First-principles data

When Y$_{5}$Ir$_{3}$ (P6$_{3}$/mcm) is calculated with r²SCAN, the ε″ (interband, 3 eV) is 15 and the ε″ (interband, 5 eV) is 6.4.

When Ru2ZrGa (P4/mmm) is calculated with r²SCAN, the absorption cross section per unit volume of a small sphere in water from 400 to 700 nm is 8.5 μm²/μm³ and the absorption cross section per unit volume of a small sphere in water from 700 to 1350 nm is 6.4 μm²/μm³.